Al5GaAs4Sb2 in Cm by DFT-r2SCAN (remark: doubtful) => directionally averaged hole effective mass (harmonic mean) 0.224 m_e